Simulation summary

MgGa4P4S (space group R3m), on the lattice of CdGa4P4S by HSE06 hybrid DFT → calculated band gap 2.1 eV
RbBrF (space group I4/mmm) by HISS → calculated band gap 4.4 eV
VSnS2Se2 (space group P-3m1), +1% biaxial strain in the (0001) plane by HSEsol → largest spin moment on one atom 1.423 μB
In2SnS (space group I-42d) by PBE0 (remark: doubtful: the run may have ended in a false, metastable or unconverged electronic or spin state) → calculated smallest direct gap 0.161 eV